Computed values

## cubic TeSe (space group Fm-3m)
r2SCAN+rVV10 results
number of electrons in occupied 5s states per Te atom: 1.9
occupied Te 5s band center relative to the Fermi level: -11.48 eV
number of electrons in occupied 5p states per Te atom: 3.8
occupied Te 5p band center relative to the Fermi level: -3.37 eV
number of electrons in occupied 4p states per Se atom: 4.2
occupied Se 4p band center relative to the Fermi level: -3.91 eV

## orthorhombic Sc12Cu5In (space group Immm)
r²SCAN results
G: 37.2 GPa
Young's modulus: 95.7 GPa
Poisson's ratio (μ): 0.29
crystal density: 4.36 g/cm³
bulk modulus −V(∂P/∂V): 74.6 GPa
universal anisotropy index A^U: 0.17